Q: What does rigid-ion Morse (force field) give for monoclinic GeTi$_{2}$O$_{6}$ [C2, no. 5] (remark: doubtful; without LO-TO splitting)?
A: The highest-frequency Γ mode without LO–TO splitting is 1006 cm^-1.

Q: What does r²SCAN+D3(BJ) give for trigonal SnAl$_{2}$CdO$_{6}$ [P-3m1, no. 164] (-1.5% biaxial strain in the (0001) plane)?
A: The minimum optical phonon frequency ω$_{min}$ at the Γ point (imaginary modes negative) is 53.49 cm^-1.

Task: estimate the GGA-PBEsol result for Cd6S3Se2Te [Cm] (-0.5% uniaxial strain along [001]).
Answer: ΔE vs. the undeformed cell 0.106 meV atom⁻¹ and uniaxial stress σ (positive in tension) -0.193 GPa

Task: estimate the HSE06 hybrid DFT result for monoclinic Cd$_{2}$SiMoO$_{7}$ [Cm, no. 8].
Answer: computed direct band gap 3.871 eV

Task: estimate the GGA-PBEsol result for orthorhombic AlInPAs [Pmm2, no. 25] (on the lattice of InGaPAs).
Answer: K$_{0}$ 71 GPa

Q: What does WC give for ScIn3O6 [R3] (+1.5% biaxial strain in the (0001) plane)?
A: The average volume per atom is 12.8 Å3/atom.

Task: estimate the PBE+D3(BJ) result for tetragonal WAu$_{2}$S$_{4}$ [P-42m, no. 111] (+3% uniaxial strain along [110], other dimensions held).
Answer: ΔE vs. the undeformed cell 4.810 meV atom⁻¹ and uniaxial stress σ (positive in tension) 2.185 GPa

Q: What does r2SCAN meta-GGA give for Al4Sb3P [P-43m] (on the lattice of Ga4Sb3P)?
A: The K$_{0}$ is 67 GPa.

Q: What does MS2 give for rhombohedral PdPtSi$_{4}$ [R-3m, no. 166]?
A: The electronic density of states near the Fermi level (within about 0.2 eV) is 0.441 states/eV per atom.

Q: What does PET-OMat-S (machine-learned potential) give for orthorhombic VZrSiGe [Pmm2, no. 25]?
A: The minimum optical phonon frequency ω$_{min}$ at the Γ point (imaginary modes negative) is 70.95 cm^-1.

Q: What does GGA-PBE give for tetragonal Al$_{2}$Mo [P4/mmm, no. 123] (-1.5% biaxial strain in the (001) plane)?
A: The average volume per atom is 18.7 Å3/atom.

Q: What does GGA-PBE give for BaSrTi2O6 [Amm2]?
A: The average volume per atom is 12.8 Å3/atom.